| compound | case | functional | remark | result |
|---|---|---|---|---|
| titanium-doped ZrO₂, antipolar orthorhombic phase (Pbca), dopant concentration 12.5% of cation sites | epitaxially strained to the (111) plane of the polar phase at 0% biaxial strain, in its own lowest-energy orientation, single Zr₂₈Ti₄O₆₄ SQS | r2SCAN+rVV10 | - | mean atomic charge of Ti from Bader analysis 2.36 e; mean atomic charge of Zr from Bader analysis 2.69 e; mean atomic charge of O from Bader analysis -1.32 e |
| Ge dangling bond (backed by two Si and one Ge) with B in place of the Ge near the interface of SiO2 on relaxed Si0.5Ge0.5(001) | located in Si₀.₅Ge₀.₅, interface 1 at a distance of 0.9 Å | HSE06 hybrid DFT | one site in one model; not checked against measurements | passivation reaction energy (negative if exothermic) exchanging atoms with α-rhombohedral B and Ge (Fermi level at mid-gap of Si0.5Ge0.5) 0.95 eV |
| loss of PF₃ from adsorbed RuH₂(PF₃)₄, giving RuH₂(PF₃)₃* and PF₃*, on Al-terminated RuAl(100) already carrying 1.9 CH₃CH(CH₂)CH₃ per nm² | 1.61 nm² of surface per periodic cell | rev-vdW-DF2 | this method missed its lab check on clean surfaces' barriers; the clean surface's value is doubtful; further bonds break past the saddle | TS energy shift, covered minus clean surface, gas-referenced 0.45 eV |
| a-In-Zn-O (cation ratio In:Zn = 2:1) | O atom (bonded to 2 In and 1 Zn; to 3 In and 1 Zn without the defect; 2.62 Å from the defect) at interstitial H (charge -1; as a hydroxyl; nearest metals In at 2.4 Å, In at 2.6 Å, Zn at 2.7 Å, Zn at 2.7 Å and In at 2.8 Å) | LAK on r2SCAN geometries | such values missed their lab check; a learned potential made the glass; it may ionize in a larger cell; metals trap two of the electrons, and in HSE06 such forms are almost never as stable as charge +1 | ¹⁷O quadrupole coupling C_Q (eQV_zz/h) 4.06 MHz |
| substrate-free HfO₂ film 8 cation layers thick, cut parallel to the (112) plane of the tetragonal P42/nmc crystal | indexing cell 3.6 Å × 3.6 Å × 5.2 Å, HCl uptake of 3 per 36 Å² per side | LDA on r2SCAN+rVV10 geometries | not checked against measurements; it may have no barrier to the lower form; sensitive to the arrangement of H; only metastable | absolute value of the vacuum-level discontinuity across the film 0.16 eV |
| Sn-segregated Mo(110)/3C-SiC(111) coincidence interface, Si-terminated | on the most open Mo position, 1 solute per 0.84 nm², 6:5 surface-cell ratio, 19.5° in-plane rotation, SiC under 2.3% and 0.2% strain | r2SCAN meta-GGA | not checked against measurements; an idealized interface, with no sites tried inside the SiC | segregation energy relative to a substitutional site in bulk Mo (negative = favorable segregation) 0.39 eV |
| hydroxylated (0001) surface of α-Al₂O₃ with a bridging OH density of 15.3 nm⁻² | reaction O-H* + (O)2TiCl2* → (O)3TiCl* + HCl (later ligand exchange; following O-H* + TiCl4 → O-TiCl3* + HCl and then O-H* + O-TiCl3* → (O)2TiCl2* + HCl; the grafted Ti is bonded to two O and one OH of the surface), cell cross-section 1.37 nm² parallel to the surface | ωB97M-V//r2SCAN+rVV10 | r2SCAN+rVV10 missed its lab check on barriers; a higher saddle may lie on the way; a lower path may exist; the products lie above the transition state; the saddle covers only part of the step | reaction barrier 0.51 eV; energetic span δE, max(Ej − Ei) with state j after state i, desorption included 1.05 eV |
| the third transition state in the aqueous cleavage of the Si-B bond of SiF3-BH3⁻ (a cluster model of boron-doped silicon) by OH⁻ | 3 further explicit waters, etchant at 1 mol/L, associative path; at this point: H transfer | ωB97M-V/SMD//B3LYP-D4 | continuum solvation is poor at so high a charge | Si-B Wiberg bond order (bond to the leaving group) 0.30; partial charge on the central Si from IAO population analysis 1.93 e; IAO charge on the leaving B -0.38 e |
| the gas-phase ligand exchange MoF5 + Al(N(CH3)2)3 → Mo(N(CH3)2)F4 + Al(N(CH3)2)2F | - | ωB97M-V//ωB97X-D3(BJ) | not checked against measurements; a lower saddle may exist | ΔH≠ at T = 298 K, doublet spin surface, step 2 of 2, relative to separated reactants -183.1 kJ/mol |
| one Ga adatom on free-standing monolayer 1H-MoS₂ with one Mo replaced by Re | - | rev-vdW-DF2 on r2SCAN+rVV10 geometries | the same calculation in r2SCAN+rVV10 missed its lab check | binding strength at the deepest site, measured from the isolated atom (positive if bound) 1.65 eV; ETS − E_free atom for penetration through the sheet 2.63 eV; energy of the lowest-energy site referenced to the adatom on the pristine sheet -0.34 eV; relative energy of the pass-through transition state (zero: adatom on pristine sheet) 3.94 eV |
| transition structure for formation of Si(CH₃)₄ and Al(CH₃O)(CH₃)₂ via gas-phase ligand exchange of Si(CH₃)₃(OCH₃) with Al(CH₃)₃ | reaction path with 2S+1 = 1 | ωB97X-D3(BJ) | - | Al···O separation in the nascent bond 1.81 Å; Mayer bond order between the bond-forming Al and O atoms 0.64 |
| a-Ga-Zn-O (cation ratio Ga:Zn = 2:1) | O atom (bonded to 2 Ga and 1 Zn; 2.91 Å from the defect) at an O vacancy (charge +2; the missing O was bonded to 3 Ga; nearest metals Ga at 1.7 Å, Ga at 1.9 Å, Ga at 2.5 Å, Ga at 3.3 Å and Zn at 3.3 Å) | r2SCAN meta-GGA | not checked against measurements; a learned potential made the glass; includes a lasting rearrangement of the glass; without the cell's charged background, about 0.2 eV higher per unit of positive charge; with the core hole its sign may differ | initial-state O 1s core-level shift (CLS) from the mean O binding energy in the defect-free film -0.06 eV; defect-induced initial-state shift in the O 1s binding energy of the same atom 0.15 eV |
| missing O atom near the interface of a GeO₂ film on Ge(001) | 1.9 Å into the amorphous GeO2 from interface 1, total charge +1, reaction: Ge-H-Ge → Ge-Ge + H on a nearby anion | r2SCAN + transition-state theory with a kT/h prefactor | one path at one site in one model; the products have a lower arrangement; not checked against measurements | log10 of the reverse-reaction rate per second with zero-point vibrational energy correction, 125 °C -14.4; log10 of the reverse-reaction rate per second with zero-point vibrational energy correction, 400 °C -3.0 |
| TS1 structure for attack of HF on Al(OH)₂(H₂O)-NH₂ (a molecular model of AlN) leading to Al–N cleavage in water | 3 further explicit waters, etchant at 1 mol/L, a path on which the metal first binds the new group; at this point: Al-F forms and H transfer | B3LYP-D4/C-PCM | - | Al-N bond distance (bond to the leaving group) 1.988 Å; imaginary frequency (absolute value) 115 cm⁻¹; interatomic distance r(Al-F) for the developing bond 2.546 Å; angle between the forming bond and the leaving-group bond 173 ° |
| adsorbate-free (111) surface of CoSi₂ with Si/Co/Si as its top three atomic layers | Ni atom (bonded to 6 C, and to Si and Co of the surface) of intact adsorbed NiCp2, adsorbed at an areal density of 0.91/nm² | r2SCAN ΔSCF on r2SCAN+rVV10 geometries | its lab check passed, but had no case like this; partly dissociated, with a bond stretched by over 18%; its calibration, in a metal, may not carry over; less sure for a transition metal in a compound | Ni 2p3/2 core-level binding energy (CLBE, Fermi-level reference, aligned to one measured peak) 852.94 eV |
| Mg-substituted hexagonal MoSi₂(101̄1) (one Mo site, 1.7 Å below the Si-terminated surface) | Mg displaced from the lattice site after relaxation | rev-vdW-DF2 | - | Mg z-coordinate relative to the top atoms of the clean slab (positive towards vacuum) -0.16 Å; Mg off-centering distance 1.57 Å; distance from the magnesium atom to its nearest silicon neighbor 2.60 Å; distance from the magnesium atom to its nearest molybdenum neighbor 2.98 Å; Bader charge on Mg 1.46 e; maximum host-atom displacement Δr_max 0.46 Å |